A Si atom (bonded to 4 O at 1.58 to 1.84 Å; 3.2 Å from the defect's centre; 5.9 Å into the amorphous SiO2 from the other interface) at an O vacancy (charge +2; 4.6 Å into the amorphous SiO2 from the interface) in a stack of SiO2 on 4H-SiC(1-100) was studied in HSE06 ΔSCF (remark: atoms' shifts narrowly missed their lab check; one small model of the interface; atoms move off their sites; the frozen core made Si's shifts 12% too large in test molecules; not converged with the cell's size), where its Si 2p binding energy shift with respect to the same atom without the defect equals 1.58 eV.